First-principles data

According to r²SCAN+U, monoclinic GaCrMo2O8 in #8 has a magnetic moment of 0.0 μB per atom.
At the r²SCAN+rVV10 level, Sr7Bi23O40 in C2/m shows a magnetic moment of 0.0 μB per atom.
According to r2SCAN, tetragonal TlReO4 has a magnetic moment of 0.0 μB per atom.
At the PBEsol level, monoclinic Cu(HSO4)2 in #14 shows a magnetic moment of 0.1 μB per atom.
According to r2SCAN, orthorhombic RbY2CuS4 in #63 has a magnetic moment of 0.0 μB per atom.
According to r2SCAN, rhombohedral Nd12ScMg45 in #166 (remark: 4f moments left out; the magnetic order is undecided) has a magnetic moment of 0.0 μB per atom.
At the r2SCAN level, hexagonal BaZrP2 in #194 shows a magnetic moment of 0.0 μB per atom.
According to r²SCAN+U, monoclinic ordered W0.5Mo0.5O3 in #14 has a magnetic moment of 0.0 μB per atom.
According to r²SCAN+U, monoclinic NaYMgWO6 in #4 has a magnetic moment of 0.0 μB per atom.
At the r²SCAN+U level, monoclinic LiMg14Ni4TcO20 in #11 (remark: the magnetic order is undecided) shows a magnetic moment of 0.1 μB per atom.
According to r²SCAN+rVV10, tetragonal KTh2O2Te2Cl in #129 has a magnetic moment of 0.0 μB per atom.
At the r²SCAN+U level, monoclinic CuMnO2 in #12 shows a magnetic moment of 0.0 μB per atom.
According to r2SCAN, orthorhombic LiSr2TaN3F in #61 has a magnetic moment of 0.0 μB per atom.
According to r²SCANh, Ge23MoN32 in R-3m (remark: the magnetic order is undecided) has a magnetic moment of 0.0 μB per atom.
At the r²SCAN+D4 level, U3V2O11(SeO4)3 in C2 shows a magnetic moment of 0.0 μB per atom.
According to optB86b-vdW, orthorhombic BiO(NO3) in #67 has a magnetic moment of 0.0 μB per atom.